Calculated properties

La<sub>10</sub>Ge<sub>3</sub>P<sub>3</sub> [P-62m, No. 189] by r²SCAN => total magnetic moment per atom 0.00 Bohr magnetons per atom
CePt<sub>2</sub>Ge<sub>2</sub> [P4/nmm, No. 129] by r²SCAN => total magnetic moment per atom 0.00 Bohr magnetons per atom
Li<sub>3</sub>BaCrN<sub>3</sub> [R-3, No. 148] by r²SCAN => total magnetic moment per atom 0.00 Bohr magnetons per atom
Li<sub>4</sub>VTe<sub>3</sub>O<sub>12</sub> [P2, No. 3] by r²SCAN => total magnetic moment per atom 0.00 Bohr magnetons per atom
Sr<sub>8</sub>In<sub>2</sub>P [C2/m, No. 12] by r²SCAN => total magnetic moment per atom 0.11 Bohr magnetons per atom
Ba<sub>4</sub>Sr<sub>5</sub> [P6<sub>3</sub>/mcm, No. 193] by r²SCAN => total magnetic moment per atom 0.02 Bohr magnetons per atom
KNaV4O9·2H2O [C2/c] by r2SCAN+U => total magnetic moment per atom 0.00 Bohr magnetons per atom
Ti2BiSb [Pbcm] by r²SCAN => total magnetic moment per atom 0.00 Bohr magnetons per atom
KMnInF<sub>6</sub> [P-31c, No. 163] by r2SCAN+U => total magnetic moment per atom 0.56 Bohr magnetons per atom
Y<sub>4</sub>ScMg [P4/mmm, No. 123] by r²SCAN => total magnetic moment per atom 0.06 Bohr magnetons per atom
Cs<sub>3</sub>U<sub>2</sub>SCl<sub>10</sub> [I4/mmm, No. 139] by r2SCAN+U => total magnetic moment per atom 0.19 Bohr magnetons per atom
CsInPu<sub>2</sub>Cl<sub>8</sub> [P2/m, No. 10] by r2SCAN+rVV10 => total magnetic moment per atom 0.00 Bohr magnetons per atom
Fe<sub>2</sub>Pt [C2/m, No. 12] by r²SCAN => total magnetic moment per atom 2.11 Bohr magnetons per atom
CsNaReS4 [P21/m] by r2SCAN+rVV10 => total magnetic moment per atom 0.14 Bohr magnetons per atom
CsMgMnBr5 [C2/c] by r2SCAN+U+rVV10 => total magnetic moment per atom 0.00 Bohr magnetons per atom
Pd<sub>3</sub>Pt<sub>3</sub>In [P6<sub>3</sub>/m, No. 176] by r²SCAN => total magnetic moment per atom 0.12 Bohr magnetons per atom